DFT results

formula, space group, case, theory, remark, result
CsNaTe(1 0 0) slab, "P4/nmm, #129", t_film = 5.2 Å, r2SCAN, -, surface energy 0.24 J m-2
Sb2Te2Se, "Cm, #8", -, BEEF-vdW, -, frequency of the highest optical mode at Γ in the computed cell 174.5 cm^-1; mixing enthalpy with respect to R-3m Sb2Te3 and R-3m Sb2Se3 7.084 meV atom⁻¹
CaWO4(0 1 0) slab, "P2/c, #13", t_film = 5.8 Å, HSE06, -, CBM depth below vacuum 2.55 eV
Ba2MgAsSb(1 0 0) slab, "Cmc2_1, #36", t_film = 9.5 Å, HISS+SOC, doubtful: it includes the strain energy of another functional's geometry, surface energy 0.71 J m-2